{"formula": "titanium disilicide", "sg": "#63", "case": "exactly stoichiometric", "xc": "PBEsol + transition-state theory with r2SCAN vibrations", "remark": "the same calculation in r2SCAN missed its lab check on diffusion in compounds; leaves out a mechanism that could be faster; a lower path may exist", "-d ln D/d(1/k_BT) at 300 °C, D being the net-transport (not tracer) diffusivity of Ti along b [eV]": 5.27, "log10 D_Ti (cm²/s) at 100 °C, ∥ b, net transport, not tracer": -69.1, "log10 D_Ti (cm²/s) at 300 °C, ∥ b, net transport, not tracer": -44.3, "log10 D_Ti (cm²/s) at 400 °C, ∥ b, net transport, not tracer": -37.4}